When Ga2AlAs3 (space group Cmc21) (-0.5% uniaxial strain along [100]) is calculated with r2SCAN meta-GGA, the energy relative to the unstrained cell is 0.243 meV/atom and the uniaxial stress, positive in tension is -0.617 GPa.

We ran SCAN on trigonal Mg2Sn4CN (space group #164) and found that its density of states within about 0.2 eV of the Fermi level is 0.399 states/eV per atom.

When rhombohedral PbSi8C (space group #160) is calculated with HSE06 hybrid DFT, the formation energy is 0.40 eV/atom.

When Sn2ZrSe4Te2 (space group P-3m1) is calculated with DFT-LDA, the calculated band gap is 0.00 eV.

We ran SevenNet-l3i5 (machine-learned potential) on hexagonal Zr4GaPbC2 (space group #187) and found that its elastic constant C44 is 59.61 GPa, its Poisson's ratio (Hill average) is 0.285, its longitudinal speed of sound in a polycrystal is 5.073 km/s, its transverse speed of sound in a polycrystal is 2.779 km/s and its elastic Debye temperature is 352.2 K.

When tetragonal MgLi2GeS4 (space group #121) is calculated with r2SCAN-L, the formation energy is -1.17 eV/atom.

When tetragonal Zr3Fe2Rh (space group #123) is calculated with DFT (PBEsol), the calculated band gap is 0.00 eV.

We ran SevenNet-l3i5 (machine-learned potential) on NbMoCr2N2 (space group P4mm) (-1% biaxial strain in the (001) plane) and found that its volume is 11.1 Å³/atom.

When orthorhombic Rh2NiCuAl6 (space group #38) is calculated with PET-OMat-S (machine-learned potential), the volume is 13.7 Å³/atom.

We ran PET-OMat-S (machine-learned potential) on tetragonal Co4AgRu5 (space group #123) (remark: without LO-TO splitting) and found that its highest zone-center phonon is 243 cm-1.

We ran TM on Ca2CdCuO4 (space group Cmmm) (remark: doubtful: it includes the strain energy of another functional's geometry) and found that its formation energy is -1.83 eV/atom.

When Au8SF6 (space group R-3) is calculated with PBEsol+D3(BJ) (remark: doubtful: the gap is so narrow that the bands may be crossed or inverted), the calculated smallest direct gap is 0.384 eV.

When monoclinic PtV2S6 (space group #12) (ε_[010] = +2%, uniaxial) is calculated with rVV10, the volume is 18.4 Å³/atom.

We ran PET-OMAD-S+D3(BJ) (machine-learned potential) on monoclinic Cu4HfZrSe6 (space group #6) (ε_[010] = +0.8%, uniaxial) and found that its volume is 19.3 Å³/atom.

When orthorhombic Ir2AgRu4 (space group #44) (at 6 GPa) is calculated with vdW-DF3-opt2, the density of states within about 0.2 eV of the Fermi level is 0.973 states/eV per atom.

We ran HSE06 hybrid DFT on B1 AlN (ε_[001] = +1.5%, uniaxial) and found that its electron effective mass is 0.38 m_e.